DFT results

PBEsol ΔSCF on r2SCAN+rVV10 geometries run on F-terminated bixbyite Y₂O₃(111) (9.3 F nm⁻²), surface Y atom (bonded to 4 O and 2 F; 0.9 Å below the surface's top heavy atom) (remark: its lab check passed, but had no case like this; one of several forms of this termination; less sure for a transition metal in a compound) finished: E_B(Y 3d5/2) − E_B(substrate Y 3d5/2) = 1.15 eV